r2SCAN meta-GGA run on wurtzite GaN (P6_3mc, hexagonal), substitutional Pt on the Ga site, 1 out of 18 finished: total spin moment m_s of the cell = 3 μ_B, maximum local spin moment = 1.183 μ_B